## Ni3Sn-type GdAl3(10-11) slab
r²SCAN results
work function Φ: 4.0 eV

## CoNiSi4 (P4/mmm), (112) surface, no spin
r²SCAN results
work function Φ: 5.0 eV